Computed values

Compound	Symmetry	Case	Method	Remark	Result
H-covered Si(100)-p(2×1) with all dimers doubly occupied (one H per dimer Si)	-	C atom (in C10H10Ni; bonded to H, 2 C and Ni; one of 8 alike) of reacted NiCp2 (inserted into a surface Si-Si bond), θ = 0.85 nm⁻²	PBEsol ΔSCF on r2SCAN+rVV10 geometries	its lab check passed, but had no case like this; other products may be lower	C 1s core-level binding energy (CLBE, from the surface's pre-adsorption vacuum level, aligned to one measured peak) 289.29 eV
amorphous InGaZnO4 (cooled at 3 K/ps)	-	O atom (bonded to 2 In, 1 Ga and 1 Zn; 2.76 Å from the defect) at interstitial H (charge +1; as a hydroxyl; nearest metals Zn at 2.3 Å, Ga at 2.4 Å, Zn at 2.4 Å, In at 2.6 Å and Zn at 2.7 Å)	r2SCAN	such values missed their lab check; a learned potential made the glass; the sign means little, as η is near 1	¹⁷O C_Q 1.88 MHz; EFG asymmetry parameter η 0.93
Ni(PF3)(ads) on the mixed Ni–Si termination of NiSi(010) (unit cell edges b < a < c)	-	-	optB88-vdW//rev-vdW-DF2	the same calculation in rev-vdW-DF2 missed its lab check	formation energy taking Ni(s), HF(g), PH3(g) and H2(g) as the reference states -3.41 eV
Al3Sc	#221	Al–vacancy pair on the Sc sublattice	RPBE	not checked against measurements	pair binding energy (Sc vacancy and Al on Sc's site, positive if bound) -0.01 eV